Cs$_{2}$AuCuTe$_{2}$ in C2/m; PET-OMat-S+D3(BJ) (machine-learned potential); V/N: 41.6 Å^3/atom